With r2SCAN, we obtain for interstitial H in IrAl (space group Pm-3m) (most stable site, H next to 2 Ir and 4 Al) (remark: the real crystal is probably full of vacancies, unlike this ideal one) a ħω_min of the three H normal modes (frozen host) of 86 meV, an intermediate ħω of the three localized H modes in a rigid host lattice of 86 meV and a highest of the three localised-mode energies of hydrogen (frozen host) of 218 meV.

With r2SCAN, we obtain for an interstitial H atom in AlN<sub>2</sub>Ti (space group I4<sub>1</sub>/amd, no. 141) (another low site, H next to 1 N, 1.00 Å from the nearest ideal N site) a ħω_min of the three H normal modes (frozen host) of 143 meV, an intermediate ħω of the three localized H modes in a rigid host lattice of 153 meV and a highest of the three localised-mode energies of hydrogen (frozen host) of 342 meV.